Computed values

At the LAK with a full core hole on r²SCAN geometries level, an O atom (neighbours In at 2.05 Å (which has 4 O), In at 2.06 Å (5 O), In at 2.15 Å (6 O); 3.3 Å from the defect) at an O vacancy (charge +2; the missing O was bonded to 4 In; nearest metals In at 2.3 Å, In at 2.5 Å, In at 2.7 Å, In at 2.8 Å and Zn at 3.1 Å) in amorphous indium-zinc oxide (1:1 In:Zn) (1 eV broadening, energy scale calibrated to ZnO's measured peak) (remark: such values missed their lab check; a learned potential made the glass; includes a lasting rearrangement of the glass) shows an O K-edge onset energy (σ = 0.25 Mb) of 530.83 eV, an absorption-weighted mean photon energy ⟨E⟩ at the O K edge from 528 to 548 eV of 538.03 eV, an O K-edge XAS peak position (1st of 4 peaks) of 532.9 eV, an energy of the 2nd of 4 peaks in the O K-edge XANES of 537.8 eV, an O K-edge absorption peak energy (3rd of 4 peaks) of 539.4 eV and a 4th peak energy in O K-XANES (of 4 peaks) of 543.8 eV.
According to HSE06 ΔSCF on r²SCAN+rVV10 geometries, an F atom (bonded to N; one of 3 alike) of intact adsorbed NF3 on pristine monoclinic ZrO2(-111) (coverage 0.75 per nm²) (remark: not checked against measurements; at best metastable, as a reacted form is lower; less sure, as electrons probably drifted into a level that the hole pulls down) has an EB(F 1s) − EB(F 1s, F bonded to N in NF3 gas) of -0.79 eV.
According to DFT (r2SCAN), polar orthorhombic (Pca21) ZrO2 with Al on 3.12% of the cation sites and Cl on 1.56% of the anion sites (stress-free, one quasi-random Zr31AlO63Cl cell, lowest unconstrained path found for polarization reversal in 32 formula units) (remark: not checked against measurements) has a ferroelectric switching barrier of 32.1 meV per formula unit.
According to rev-vdW-DF2, Ru(hfac)2(CO)2 adsorbed on Ru(0001) precovered with 23.9 B per nm² (1.59 nm² cell, hfac: hexafluoroacetylacetonate) (remark: the search may have missed a lower arrangement of the layer) has a nearest-neighbour C_ads–B_surf distance of 1.60 Å, a nearest-neighbour O_ads–B_surf distance of 1.44 Å, a longest Ru-C bond length in the adsorbate of 1.91 Å, a longest C-O bond length in the adsorbate of 1.33 Å, a longest Ru-O bond length in the adsorbate of 2.14 Å and a longest intra-adsorbate C-C bond length of 1.54 Å.
At the DFT (r2SCAN) level, RhSi in No. 198 (B20 structure, in shear on (001) along [100], other stresses relaxed) (remark: not checked against measurements) shows a γ_eng at τ_peak of 17.5 %.
At the DFT (PBEsol) level, Cu_i migration in sinoite (Si2N2O) (path: the lowest for long-range travel along one line, charge 0) (remark: not checked against measurements) shows a migration energy ΔEm of 0.24 eV and a volume of migration, defined as +∂Em/∂p of 0.4 Å³.
At the r²SCAN+rVV10 on rev-vdW-DF2 geometries level, an ordered monolayer of the phosphonic acid C4H11O3P (R-PO(OH)2 → RPO3* + H2, R = butyl) on clean Pt(111) (4.28 molecules per nm², 2 per cell) (remark: not checked against measurements) shows a reaction energy per molecule relative to the uncoated surface and gas-phase molecules (negative = favorable) of -0.33 eV and a work function Φ of the uncoated substrate of 5.84 eV.
At the rev-vdW-DF2 level, an ordered monolayer of the alcohol C4H10O (R-OH → RO* + H*, R = butyl, H* on a surface anion) on uncoated MgO(100) substrate (3.79 molecules per nm², 1 per cell) (remark: protons moved, so the layer isn't quite the equation's product) shows a no. of gauche bonds in tails of 0 per cell, an average number of bonds anchoring the adsorbate to the surface of 1 per molecule and an O(molecule)–Mg(surface) bond length of 2.20 Å.
At the DFT (r2SCAN) level, MoP in No. 187 (WC-type structure, in shear on (0001) along [2-1-10], other stresses relaxed) (remark: past the first instability in r2SCAN) shows a lowest vibrational frequency of a small supercell strained 24.5% in shear (rigid translations removed, imaginary shown as negative) of -2.11 THz.
At the DFT (r2SCAN) level, F on C's site next to a vacancy of C in 4H-SiC in P63mc (on the quasi-cubic site of C and the quasi-cubic site of C, net spin 1 μB at charge 0 and 0 μB at charge -1) (remark: the carrier changes its orbital on the way; one vibration describes it poorly; such barriers missed their lab check, and real ones can be far lower) shows an electron capture barrier Eb (classical, CCD, initial charge state q = 0) of 0.11 eV, a Marcus activation energy for electron capture by the defect in charge state 0 of 0.01 eV and a Marcus hole-capture barrier, q = -1 of 0.66 eV.
At the ωB97M-V/SMD//B3LYP-D4 level, the aqueous cleavage of the Si-C bond of Si(OH)3-CH2Si(OH)3 (a cluster model of SiC or SiCO) by water (3 further explicit waters, in pure water, associative path) (remark: this method missed its lab check) shows a largest free energy barrier at 25 °C measured from the reactants or any preceding minimum of 171.9 kJ/mol and a log₁₀(k_TST/s⁻¹) per bond (pure H₂O, 25 °C) of -17.3.
At the DFT (r2SCAN) level, a Zn atom (neighbours O at 1.92, 1.95 and 1.96 Å; H at 1.57 Å; nearest metal Zn at 2.93 Å; 1.57 Å from the defect) at interstitial H (charge -1; as H on metal; nearest metals Zn at 1.6 Å, Zn at 1.7 Å, Zn at 2.8 Å, Zn at 3.1 Å and Zn at 3.2 Å) in amorphous gallium-zinc oxide (1:5 Ga:Zn) (remark: not checked against measurements; a learned potential made the glass; usually not the lowest form at this charge; includes a lasting rearrangement of the glass; without the cell's charged background, about 0.2 eV higher per unit of positive charge; with the core hole its sign may differ) shows an initial-state Zn 1s core-level binding energy shift relative to the Zn average in the defect-free film of -0.09 eV and an initial-state contribution to the Zn 1s binding energy shift, referenced to the same atom with no defect present of -0.05 eV.
At the DFT (r2SCAN) level, an O atom (bonded to 1 In and 2 Ga; 3.65 Å from the defect) at an O vacancy (charge +2; the missing O was bonded to 2 In and 1 Ga; nearest metals Ga at 2.0 Å, In at 2.1 Å, In at 2.5 Å, In at 3.0 Å and In at 3.2 Å) in amorphous indium-gallium oxide (1:2 In:Ga) (remark: such values missed their lab check; a learned potential made the glass) shows a ¹⁷O quadrupole coupling constant (C_Q) of 6.89 MHz and an asymmetry ηQ of the quadrupole coupling tensor of 0.22.
According to DD-RSH-CAM, Au on B's site in BN in F-43m (remark: a charge may not be stable) has a highest stable charge state of 2 e.
At the HSE06 on r²SCAN geometries level, 1.56 at.% O-substituted Ge (Fd-3m, impurity density 6.8×10²⁰ cm⁻³) (periodic array of neutral dopants, at the undoped r2SCAN lattice, site symmetry mm2, no spin-orbit coupling, conduction band edge taken at L) (remark: not checked against measurements; another form is close in energy, and other methods may prefer it) shows an Ec(Γ) − E_CBM in the undoped host of -0.043 eV, a change in Γ-valley energy upon doping, measured from the conduction band edge of -0.012 eV, a Δ-valley energy at 0.81 Γ–X relative to the CBM (undoped) of 0.323 eV and a Δ(E_valley − Ec), doped minus undoped, for the CB valley at 0.81 of Γ→X of -0.083 eV.
According to rev-vdW-DF2, solid C8H20Sb2 (SMILES C[CH2][Sb]([CH2]C)[Sb]([CH2]C)[CH2]C) (molecular crystal, space group P21/c, 4 formula units per primitive cell) (remark: the crystal's bond lengths may be wrong, to judge by measurements; the crystal's structure is less sure, from a coarse mesh) has a mean Sb-Sb bond length of 3.045 Å, a d_avg(Sb–C) of 2.216 Å, a shortest Sb···Sb contact between neighboring molecules of 3.07 Å, a minimum intermolecular Sb–C distance of 3.71 Å and a minimum intermolecular Sb–H distance of 3.20 Å.
At the r²SCAN on HSE06 geometries level, the N–C complex (N_Ge–C_Ge) in diamond-cubic Ge in No. 227 (at the measured lattice, charge 0, spin 1/2, about C3v symmetry, nucleus: Ge with 4 Ge at 2.45 Å, 5.78 Å from the atom with the most spin, mean of 3 alike) shows a local spin population from Voronoi analysis of 0.015 electrons.
At the rev-vdW-DF2 level, the reaction HfHCp(NH)Cl* → HfH(NH)Cl* + (Cp)* on Hf/N-terminated HfN(100) (remark: a much lower path may exist) shows a breaking Hf-C bond distance at the TS of 3.06 Å, a modulus of the imaginary harmonic frequency of the transition structure on a rigid slab of 46 cm-1, a net charge on the adsorbate at the saddle point (Bader partitioning) of -1.11 e and a zero-point energy correction to the forward activation energy of -0.07 eV.
At the hybrid DFT (HSE06) level, a Si atom (bonded to 3 Si at 2.34 to 2.44 Å; 2.1 Å from the defect's centre; 4.9 Å into the Si0.75Ge0.25 from the interface) at a Ge vacancy (charge -2; 6.3 Å into the Si0.75Ge0.25 from the interface) in a stack of SiO2 on Si0.75Ge0.25(001) pseudomorphic to Si (remark: one small model of the interface; the alloy is an ordered stand-in) shows a ground-state Si partial charge from intrinsic atomic orbitals of -0.14 e.
At the hybrid DFT (HSE06) level, the F-decorated V_O near the interface between the (100) face of orthorhombic Hf0.5Zr0.5O2 and amorphous SiO2 (1.9 Å into the amorphous SiO2 from interface 1) (remark: one site in one model; the defect moves or rebonds away from this site; a nearby site is lower; a lower state of another sort isn't counted; not checked against measurements) shows a binding energy (positive if bound) relative to interstitial F 5.9 Å into the amorphous SiO2 (Fermi level at the VBM of orthorhombic Hf0.5Zr0.5O2) of 3.38 eV.
At the dielectric-dependent range-separated hybrid r²SCAN level, free-standing 2H-WS2 monolayer with As at the W site shows a most positive stable charge state of 1 e and a most negative stable charge state of -1 e.
According to rev-vdW-DF2//r²SCAN+rVV10, the etch step Cl2(g) → Cl (on 1 O and 1 Ti) + Cl (on 1 Ti), with the surface's Ti-O parted (Cl2 breaking its Cl-Cl bond) on bare anatase TiO2(001) surface (1.28 nm² cell) (remark: not checked against measurements; a higher saddle may lie on the way; a lower path may exist; the saddle covers only a later part of the step; the surface is metastable, as it has a lower form) has an ETS − EIS of 0.04 eV and an energy of the transition state relative to the isolated reactants of -0.75 eV.
At the G0W0@ωB97X-D3(BJ)//ωB97X-D3(BJ) level, gaseous Ir(thd)(CO)2 (name: dicarbonyl(2,2,6,6-tetramethyl-3,5-heptanedionato)iridium) (remark: not checked against measurements) shows a binding energy of occupied level 19, counted from the highest, with levels of like energy grouped of 15.3 eV, a binding energy of occupied level 20, counted from the highest, with levels of like energy grouped of 15.4 eV, a binding energy of occupied level 21, counted from the highest, with levels of like energy grouped of 15.6 eV, a binding energy of occupied level 22, counted from the highest, with levels of like energy grouped of 15.8 eV, a binding energy of occupied level 23, counted from the highest, with levels of like energy grouped of 16.0 eV and a binding energy of occupied level 24, counted from the highest, with levels of like energy grouped of 16.2 eV.
At the harmonic transition-state theory on optB88-vdW//rev-vdW-DF2 level, the reaction Al(CH3)2ClF* → Al(CH3)ClF* + CH3* on Al-terminated D023-ZrAl3(110) (remark: the same calculation in rev-vdW-DF2 missed its lab check on barriers) shows a log10(k1/s⁻¹), forward step, T = 200 °C of 1.4, a log10(k1/s⁻¹), forward step, T = 300 °C of 3.2, a log10(k1/s⁻¹), forward step, T = 400 °C of 4.4 and a 300 °C reverse rate constant per site at unit coverages, log10(k/s⁻¹) of 2.2.
According to r²SCAN+rVV10 on r²SCAN geometries, an added Ru atom in a-Nb2O5 (charge +3, mean over cells) (remark: not checked against measurements; a learned potential made the glass; a lower path may be missing) has a diffusion barrier for 10 Å of travel starting at the global-minimum site of 1.99 eV.
At the r²SCAN+rVV10//rev-vdW-DF2 level, the CHCHCCHCO adsorbate on Ir(100) (remark: the same calculation in rev-vdW-DF2 missed its lab check) shows a formation energy w.r.t. CH4(g) + H2O(g) + H2(g) of 4.63 eV.
At the HSE06 (partly with r²SCAN force constants) + T-matrix and Boltzmann transport level, F on P's site in zinc-blende BP in F-43m (charge -1, 1 unpaired electron, F relaxed off the site, no free-carrier scattering, 1e20 defects/cm³) (remark: the same calculation in r2SCAN missed its lab check on dopants that give free carriers; leaves out scattering by the defect's spin or reorientation; from a small supercell, whose images affect the defect strongly) shows a κL reduction at 300 K of 70 % and an extra thermal resistivity at T = 300 K of 4.3 m K/kW.
At the CCSD(T) with a fixed core hole on r²SCAN+rVV10 geometries level, a C atom (bonded to 3 H and B; one of 3 alike) of gaseous trimethylborane (BMe3) (isolated molecule) shows a ΔBE(C 1s) vs. gas-phase CH4 (reference C bonded to 4 H) of -0.94 eV.
At the ωB97X-D3(BJ) level, gaseous BMe2(OPh)⁺ (doublet, cation of: dimethyl(phenoxy)borane) shows a B–C distance (center to ligand) of 1.549 Å, a B-O internuclear distance of 1.451 Å, an angle C-B-C of 128 deg, a C-B-O bond angle (min.) of 114 deg and a θ_max(C–B–O) of 117 deg.
According to DFT (r2SCAN), Rh at the Σ17 (530)[001] symmetric tilt grain boundary in bcc Mo (one solute atom per 0.87 nm²) (remark: this method missed its lab check) has an impurity segregation energy from substitutional solution in bulk molybdenum, energetically most favourable site (negative if bound) of -1.37 eV.
At the HSE06-D3(BJ)//r²SCAN+rVV10 level, the etch step (*Si)2SiCl2 + H(g) → (*Si)SiHCl2 + *Si• (H• breaking the Si-Si back bond; once the site has reacted with 1 Cl2) on Cl-terminated Si0.5Ge0.5(100)-(2×1) with one Cl per dimer atom (at a site with one Si that starts bonded to Cl at 2.04, Cl at 2.06, Si at 2.33 and Si at 2.33 Å, whose 2.33 Å bond breaks, 1.22 nm² cell) (remark: includes the strain of a crowded layer; its k-points omit Γ, so the gap may be too wide; one random arrangement of the alloy) shows a calculated electronic gap of the starting thin slab model, counting surface states of 1.84 eV, an E_HOMO (slab, before reaction, vs. vacuum) of -6.56 eV, a vacuum-aligned LUMO level of the starting slab of -4.72 eV, a calculated band gap Eg of the thin slab after reaction (surface states included, any gas-phase product removed) of 1.27 eV, an E_HOMO of the reacted slab (E_vac = 0, any gas product removed) of -6.13 eV and a vacuum-referenced energy of the slab's lowest unoccupied state after reaction and desorption of any volatile product of -4.86 eV.
At the hybrid DFT (HSE06) level, the Sn–C complex (Sn_In–C_O) in c-In2O3 (charge 0, spin 1/2, on the In site with 6 O at a mean 2.18 Å, about C1 symmetry, nucleus: O with 1 Sn at 2.16 Å and 3 In at 2.16 to 2.29 Å, 2.88 Å from the atom with the most spin) shows a site-projected net spin of p character (PAW sphere) of 0.043 electrons.